First-principles data

1. bare α-Al2O3(0001), surface Al atom (bonded to H and 3 O; 0.5 Å above the adsorbate-free surface's top heavy atom) beside reacted SiH3(NiPr2) (split into C6H16NSi (on Al and O) and H (on Al)), coverage 0.73 per nm²: r2SCAN ΔSCF on r2SCAN+rVV10 geometries (remark: its lab check passed, but had no case like this; other products may be lower) core-level Al 2p3/2 binding-energy shift (relative to the substrate's own line) -1.25 eV, initial-state part of the Al 2p3/2 shift (relative to the substrate's own line) -1.50 eV, final-state (screening) part of the Al 2p3/2 shift (relative to the substrate's own line) 0.25 eV